Simulation summary

Within DFT-r2SCAN, the (010) surface of Nb5Mo in C2/m is found to have an E_vac − E_F of 4.52 eV.
The (110) surface of Sc3Ir4Zn in P4/mmm was studied in DFT (LDA), where its E_vac − E_F equals 4.61 eV.
Within DFT-r2SCAN, the (21-31) surface of Ti3Nb2Ga3 in P63/mcm is found to have an E_vac − E_F of 4.09 eV.
Within DFT-r2SCAN, the (110) surface of LaGa2Al2 in I4/mmm is found to have an E_vac − E_F of 3.80 eV.